{"compound": "ordered CdGa₄P₄Se₀.₅S₀.₅", "space_group": "Pm, no. 6", "method": "HSE06 hybrid DFT", "average distance between S and its 4 nearest neighbours [Å]": 2.484, "average distance between Se and its 4 nearest neighbours [Å]": 2.564}
{"compound": "ordered Li₂TlAlSe₂.₅S₁.₅", "space_group": "P1, no. 1", "method": "DFT (PBEsol)", "average distance between S and its 4 nearest neighbours [Å]": 2.428}
{"compound": "ordered Cd₀.₄Zn₀.₆Te₀.₂S₀.₂Se₀.₆", "space_group": "Pm, no. 6", "method": "DFT (PBEsol)", "average distance between S and its 4 nearest neighbours [Å]": 2.450, "average distance between Te and its 4 nearest neighbours [Å]": 2.678}
{"compound": "Cu2 Ga2 S1 Se4 Zn1", "space_group": "Cm, no. 8", "method": "r2SCAN meta-GGA", "average distance between S and its 4 nearest neighbours [Å]": 2.312, "average distance between Se and its 4 nearest neighbours [Å]": 2.428}
{"compound": "Cd2Zn3SeSTe3", "space_group": "Cm", "method": "r2SCAN meta-GGA", "average distance between S and its 4 nearest neighbours [Å]": 2.517, "average distance between Se and its 4 nearest neighbours [Å]": 2.609}
{"compound": "Ag1 Ga1 Mg2 S3 Se1", "space_group": "Cm, no. 8", "method": "HSE06 hybrid DFT", "average distance between S and its 4 nearest neighbours [Å]": 2.444, "average distance between Se and its 4 nearest neighbours [Å]": 2.547}
{"compound": "ordered Mg₀.₂₅Cd₀.₇₅Se₀.₂₅S₀.₂₅Te₀.₅", "space_group": "Cm, no. 8", "method": "r2SCAN meta-GGA", "average distance between S and its 4 nearest neighbours [Å]": 2.546, "average distance between Se and its 4 nearest neighbours [Å]": 2.645}
{"compound": "Pd4SeS3", "space_group": "P-1", "method": "r2SCAN meta-GGA", "average distance between S and its 4 nearest neighbours [Å]": 2.351}
{"compound": "ordered AgInSe₁.₅S₀.₅", "space_group": "Pc, no. 7", "method": "HSE06 hybrid DFT", "average distance between S and its 4 nearest neighbours [Å]": 2.525, "average distance between Se and its 4 nearest neighbours [Å]": 2.642}